DFT results

the interface between Ag(110) and GaAs(110) was studied in HSE06 (remark: an idealized interface; the same calculation in r2SCAN failed its lab check on Si and Ge), where its n-type Schottky barrier height equals 0.81 eV and its valence-band Schottky barrier equals 0.54 eV.
a CaAg/GaSb(001) stack was studied in r²SCAN with HSE06 band edges (remark: this method failed its lab check), where its n-type SBH equals 0.20 eV and its p-type SBH equals 0.33 eV.
a TiN/GaAs(001) stack was studied in r²SCAN with HSE06 band edges (remark: this method failed a lab check: a barrier's change between two contacts on one III–V crystal; this method failed a lab check: a barrier's change between two nitrides or other such compounds on Si or Ge), where its n-type SBH equals 0.95 eV and its p-type SBH equals 0.27 eV. In the lab, TiN on GaAs shows a Schottky barrier for electrons of 0.83 eV (n-type).
Within r²SCAN+rVV10 with HSE06 band edges, a film of TiSi₂(010) (Cmcm) on As₂Te₃(201) (remark: this method failed a lab check: a barrier's change between two metals on one substrate) is found to have an n-type SBH of 0.38 eV and a p-type SBH of 0.28 eV.
Within r²SCAN with HSE06 band edges, CuAl on GaN(0001) (remark: this method failed its lab check) is found to have an n-type SBH of 1.01 eV and a p-type SBH of 2.15 eV.
the amorphous B₂O₃–InGaP₂ interface was studied in r²SCAN with hybrid band edges (remark: a learned potential made the glass; this method failed its lab check), where its electron tunneling barrier equals 4.426 eV and its hole tunneling barrier equals 4.216 eV.
Within r²SCAN with HSE06 band edges, a La/CdS(0001) stack (remark: this method failed a lab check: a barrier's change between two contacts on one III–V crystal; this method failed a lab check: a barrier's change between two nitrides or other such compounds on Si or Ge) is found to have an n-type SBH of -0.33 eV and a p-type SBH of 2.50 eV.
Within r²SCAN+rVV10 with HSE06 band edges, a film of Nb₂Se₃(10-1) on monoclinic HfO₂(10-1) (remark: this method failed a lab check: a barrier's change between two metals on one substrate) is found to have an n-type SBH of 2.43 eV and a p-type SBH of 3.24 eV.
a film of HfTe₂(0001) on Fe₃Al₂Si₃(001) was studied in r²SCAN+rVV10 with HSE06 band edges (remark: this method failed a lab check: a barrier's change between two metals on one substrate), where its n-type SBH equals 0.86 eV and its p-type SBH equals 0.14 eV.
Within r²SCAN with hybrid band edges, the amorphous Si₂Ta₂O₉–SiGe₃ interface (remark: a learned potential made the glass; this method failed its lab check) is found to have an electron tunneling barrier of 1.589 eV and a hole tunneling barrier of 4.35 eV.
a PdZn/α-Ga₂O₃(11-20) stack was studied in r²SCAN with HSE06 band edges (remark: this method failed its lab check), where its n-type SBH equals 1.55 eV and its p-type SBH equals 3.08 eV.
P4/nmm HfSiS(001) on Fd-3m MgIn2S4(100) was studied in r²SCAN+rVV10 with HSE06 band edges (remark: this method failed a lab check: a barrier's change between two metals on one substrate), where its n-type SBH equals 0.12 eV and its p-type SBH equals 2.60 eV.
Fm-3m HfN(100) on Pa-3 PtP2(110) was studied in r²SCAN+rVV10 with HSE06 band edges (remark: this method failed a lab check: a barrier's change between two metals on one substrate), where its n-type SBH equals 1.18 eV and its p-type SBH equals 0.58 eV.
Within r²SCAN with HSE06 band edges, a NbPt₂/GaN(10-10) stack (remark: this method failed its lab check) is found to have an n-type SBH of 1.13 eV and a p-type SBH of 2.02 eV.
Within r²SCAN+rVV10 with HSE06 band edges, a film of Co₂Si(001) on WSe₂(0001) (remark: this method failed a lab check: a barrier's change between two metals on one substrate) is found to have an n-type SBH of 0.75 eV and a p-type SBH of 0.66 eV.
an Er₃Si₅/Si(111) stack, with As segregation was studied in r²SCAN with HSE06 band edges (remark: this method failed its lab check; 4f levels left out), where its n-type SBH equals 0.15 eV and its p-type SBH equals 0.97 eV.
Within r²SCAN with HSE06 band edges, a Nb₃Au₂/Ge(111) stack (remark: this method failed its lab check) is found to have an n-type SBH of 0.52 eV and a p-type SBH of 0.14 eV.
Within r²SCAN with HSE06 band edges, a RuAl/CdSe(0001) stack (remark: this method failed a lab check: a barrier's change between two contacts on one III–V crystal; this method failed a lab check: a barrier's change between two nitrides or other such compounds on Si or Ge) is found to have an n-type SBH of -0.52 eV and a p-type SBH of 1.94 eV.
Within r²SCAN+rVV10 with HSE06 band edges, CoSi₂(111)/1L-MoSe₂ (remark: this method failed a lab check: a barrier's change between two contacts, against spectra) is found to have an n-type SBH of 1.172 eV and a p-type SBH of 0.633 eV.
Within r²SCAN+rVV10 with HSE06 band edges, a film of tetragonal YSi₂(001) on Zn₂SnO₄(001) [spinel (100)] (remark: this method failed a lab check: a barrier's change between two metals on one substrate) is found to have an n-type SBH of 0.04 eV and a p-type SBH of 2.78 eV.
Within r²SCAN with HSE06 band edges, a Ni₄B₃/3C-SiC(001) stack (remark: this method failed its lab check) is found to have an n-type SBH of 0.50 eV and a p-type SBH of 1.73 eV.
Within r²SCAN with HSE06 band edges, TiB on F-terminated diamond(110) (remark: this method failed its lab check) is found to have an n-type SBH of 1.47 eV and a p-type SBH of 3.82 eV.
a V₃Si/InP(001) stack was studied in r²SCAN with HSE06 band edges (remark: this method failed a lab check: a barrier's change between two contacts on one III–V crystal; this method failed a lab check: a barrier's change between two nitrides or other such compounds on Si or Ge), where its n-type SBH equals 0.52 eV and its p-type SBH equals 0.82 eV.
Within r²SCAN with hybrid band edges, the amorphous Ta₀.₉Sr₀.₁O₂.₃₅–4H-SiC interface (remark: a learned potential made the glass; this method failed a lab check: barrier for electrons) is found to have an electron tunneling barrier of 0.249 eV.
Within r²SCAN+rVV10 with HSE06 band edges, TiN(001) on La2SiO5(100) (X1 oxyorthosilicate structure) is found to have an n-type SBH of 1.75 eV.
a film of PaN(110) on SrH₂(011) was studied in r²SCAN+rVV10 with HSE06 band edges (remark: this method failed a lab check: a barrier's change between two metals on one substrate), where its n-type SBH equals 0.84 eV and its p-type SBH equals 3.37 eV.
Bi(0001) on BaO-ended BaSnO3(001) (cubic perovskite structure) was studied in r²SCAN+rVV10 with HSE06 band edges, where its n-type SBH equals 0.47 eV.
a film of TiW(100) [bcc (100)] on Ba₂HfS₄(001) was studied in r²SCAN+rVV10 with HSE06 band edges (remark: this method failed a lab check: a barrier's change between two metals on one substrate), where its n-type SBH equals -0.82 eV and its p-type SBH equals 2.44 eV.
Within r²SCAN+rVV10 with HSE06 band edges, CuZn(110)/SiC(110) (zinc blende structure) is found to have an n-type SBH of 0.67 eV.
Within r²SCAN+rVV10 with HSE06 band edges, W(110)/ZrO₂(111) (baddeleyite structure) is found to have an n-type SBH of 1.34 eV.
Within r²SCAN+rVV10 with HSE06 band edges, a film of V₈N(210) on MgF₂(110) (remark: this method failed a lab check: a barrier's change between two metals on one substrate) is found to have an n-type SBH of 2.23 eV and a p-type SBH of 7.40 eV.
Within r²SCAN with HSE06 band edges, a Hf₂Si/Si(110) stack, with Se segregation (remark: this method failed its lab check) is found to have an n-type SBH of 0.34 eV and a p-type SBH of 0.78 eV.